Simulation summary

## AuNi$_3$ (space group P6$_3$/mmc, #194), in the unit cell of Ni$_3$In
HSE06 results
DOS within ~0.2 eV of E$_F$: 0.226 states/eV per atom
near-E$_F$ spin polarization: 5.21 %
largest local magnetic moment (spin contribution): 0.997 μB

## Zn$_3$Co$_2$Cr (space group Cmmm, #65)
BEEF-vdW results
net magnetization: 0.84 Bohr magnetons per atom